Computed values

We ran r2SCAN+rVV10 on the Bi2TeO6 (010) (Cmce)/MgS (100) (Fm-3m) interface and found that its work of separation is 1.52 J/m², its shortest distance across is 2.02 Å and its interface dipole is 1.04 eV. We ran r2SCAN+rVV10 on the Sn (110) (I41/amd)/TiAlN2 (001) (P4/mmm) [rock salt (100)] interface, lattice match 2 and found that its work of separation is 1.45 J/m², its shortest distance across is 2.88 Å and its contact potential is 2.86 eV. When the NbRh3 (111) (Pm-3m)/NbSb2 (10-1) (C2/m) interface is calculated with r2SCAN+rVV10, the work of separation is 2.61 J/m², the shortest distance across is 2.54 Å and the contact potential is 0.194 eV. When the Ba3SnO (110) (Pm-3m)/Ca3GeO (121) (Imma) interface is calculated with r2SCAN+rVV10 (remark: this method failed a lab check: work of separation), the work of separation is 0.821 J/m².